First-principles data

r²SCAN+rVV10 run on LiRhPb4 in I4/mcm finished: energy width of the hyperbolic regime = 0.00 eV, metric chroma (C*) = 2, color coordinate L* = 82, redness (a*) = 2, colour coordinate b* = 0.0, lowest of the three principal plasma energies = 3.39 eV